DFT results

Q: What does rev-vdW-DF2 give for the reaction CH3CH2OH* → CH2CH2OH* + H* on Ru(0001) precovered with 1.9 (Cp) per nm² (1.59 nm² cell) (remark: this method missed its lab check on clean surfaces' barriers; the clean surface's cell may differ in width)?
A: The transition-state destabilisation relative to the clean surface, both energies referenced to the gas (positive = less stable) is 0.29 eV.

Task: estimate the rev-vdW-DF2 result for the reaction (CH3)2NNH2* → N(CH3)2* + NH2* on Rh(111) precovered with 1.3 hfac per nm² (1.57 nm² cell, hfac: hexafluoroacetylacetonate) (remark: this method missed its lab check on clean surfaces' barriers; the clean surface's cell may differ in width).
Answer: transition-state destabilisation relative to the clean surface, both energies referenced to the gas (positive = less stable) -0.25 eV

Task: estimate the r²SCAN+rVV10//rev-vdW-DF2 result for the reaction MoCp2Cl2* + O* → MoCpCl2* + cyclo[CH(O)CHCHCHCH]* on Mo(110) precovered with 9.1 O per nm² (in-plane cell area 1.75 nm²) (remark: the same calculation in rev-vdW-DF2 missed its lab check on clean surfaces' barriers; the barrier may be far too high, as the path may not begin at the reactant's lowest pose; the clean surface was searched harder than the layer; only an estimate, as no saddle converged; it binds differently on the clean surface; the clean surface's cell may differ in width; the clean surface's value is doubtful).
Answer: transition-state destabilisation relative to the clean surface, both energies referenced to the gas (positive = less stable) 1.36 eV

Task: estimate the RPBE//rev-vdW-DF2 result for the elementary step BH3* + Cl* ⟶ BH2* + HCl* on Cl-precovered Ir(111) at 7.8 Cl per nm² (in-plane cell area 1.03 nm²) (remark: the layer rearranges into a higher form than its reference, and a lower one may exist; the search may have missed a lower arrangement of the layer; it binds differently on the clean surface; the clean surface's value is doubtful; further bonds break past the saddle).
Answer: transition-state destabilisation relative to the clean surface, both energies referenced to the gas (positive = less stable) 2.12 eV